DFT results

formula, space group, system, functional, remark, result
"hydroxylated α-cristobalite SiO2(101) (single silanols, 4.9 OH/nm²)", -, "band of the antisymmetric C-H stretch of CH3 bonded to C (6 modes per cell) at the reacting site after the step O-H* + Hf(OEt)4 → O-Hf(OEt)3* + EtOH, slab model with a cell area of 1.6 nm²", PBEsol, such values missed their lab check in r2SCAN+rVV10; the product may have lower forms, intensity-weighted band center in the harmonic approximation 3036 cm⁻¹
rhombohedral LaAlO3, R-3c, "Si(Al)-N(O), charge +4, C1 symmetry, local vibrational mode: the highest of 5 found about its light atoms", HSE06 at r2SCAN's lattice, "its lab check passed, but had no case like this", ν_harm 1058 cm⁻¹
"H-saturated Si(100)-2×1 (two H per dimer, one on each Si)", -, "band of the Hf-N stretch of N bonded to two C and Hf (mixed with the rock of CH3 bonded to C; skeletal bend at N bonded to two C and Hf; one mode per cell) at the reacting site after the step Si-H* + Hf(NEt2)4 → Si-Hf(NEt2)3* + HNEt2, slab model with a cell area of 1.2 nm²", r2SCAN+rVV10, the product may have lower forms, ν̃_harm 458 cm⁻¹; harmonic frequency of the deuterated isotopologue (D replacing H) 408 cm⁻¹
4H-SiC, -, "N(i)-As(Si), 4H polytype, charge 0, C1 symmetry, local vibrational mode: the highest of 2, an asymmetric C-N-Si stretch", PBEsol at r2SCAN's lattice, -, ν_harm 1308 cm⁻¹
2H-MoS2, P6_3/mmc, "V(S)-N(S), 2H polytype, at the measured lattice, charge 0, Cs but nearly C3v symmetry, local vibrational mode: the 3rd highest of 3", RPBE, may lie within the host's longitudinal optical band, ν_harm 494 cm⁻¹
β-Si3N4(0001) functionalized with NH2 at 6.0/nm² and NH at 6.0/nm², -, "band of the bend of CH bonded to two C and Ru (mixed with the wag of CH2 bonded to two C; the 2nd highest in wavenumber of 7 such; one mode per cell) at the reacting site after the step Ru(chd)(CO)3 → Ru(chd)(CO)2* + CO (chd = 1,3-cyclohexadiene), slab model with a cell area of 1.5 nm²", PBEsol, such values missed their lab check in r2SCAN+rVV10; the product may have lower forms, ν̃_harm 1300 cm⁻¹
OH-terminated amorphous InGaZnO4 (6.9 OH nm⁻²), -, "band of the antisymmetric C-H stretch of CH2 bonded to C and N (2 modes per cell) at the reacting site before the step O-H* + O-SiH2(NEt2)* → (O)2SiH2* + HNEt2 (earlier: SiH2(NEt2)2 binds at O-H and loses NEt2 as HNEt2), slab model with a cell area of 1.2 nm²", r2SCAN+rVV10, "such values missed their lab check in r2SCAN+rVV10; one small patch, and a learned potential made the glass", intensity-weighted band center in the harmonic approximation 3040 cm⁻¹; Morse estimate of the anharmonic vibrational wave number 2910 cm⁻¹; harmonic frequency of the deuterated isotopologue (D replacing H) 2253 cm⁻¹
hydroxylated (-111) surface of monoclinic HfO2 with 2.3 terminal OH/nm² and 2.3 bridging OH/nm², -, "band of the bend of OH bonded to two Hf (mixed with the Ti-O stretch of O bonded to Hf and Ti; the 4th highest in wavenumber of 5 such; one mode per cell) at the reacting site after the step O-H* + TiCl4 → O-TiCl3* + HCl, slab model with a cell area of 1.3 nm²", r2SCAN+rVV10, such values missed their lab check in r2SCAN+rVV10; the product may have lower forms, ν̃_harm 815 cm⁻¹; harmonic frequency of the deuterated isotopologue (D replacing H) 598 cm⁻¹
zinc-blende AlAs, F-43m, "Be on Al's site next to a vacancy of As, charge +2, C3v symmetry, local vibrational mode: the 2nd highest of 2 found about its light atoms, in a phonon gap", PBEsol at r2SCAN's lattice, "its lab check passed, but had no case like this", harmonic frequency calculated in the 64-atom host supercell with one k-point 283 cm⁻¹
hydrogen-terminated germanium (111) with one hydrogen atom on every surface atom, -, "band of the bend of GeH bonded to three Ge (8 modes per cell) at the reacting site after the step Ge-H* + Hf(NMe2)4 → Ge-Hf(NMe2)3* + HNMe2, slab model with a cell area of 1.2 nm²", rev-vdW-DF2, the product may have lower forms, intensity-weighted band center in the harmonic approximation 539 cm⁻¹
bare Al(111) surface, -, "band of the rock of CH3 bonded to Si (the 3rd highest in wavenumber of 3 such; one mode per cell) at the reacting site before the step SiMe3* → SiMe2* + Me* (earlier: SiMe3(NMe2) dissociates at its bond to NMe2), slab model with a cell area of 1.1 nm²", rev-vdW-DF2, such values missed their lab check in r2SCAN+rVV10, ν̃_harm 657 cm⁻¹
GaN, -, "F(i)-Sn(Ga), charge 0, Cs symmetry, local vibrational mode: the 5th highest of 6, in a phonon gap", r2SCAN, "its lab check passed, but had no case like this", ν_harm 394 cm⁻¹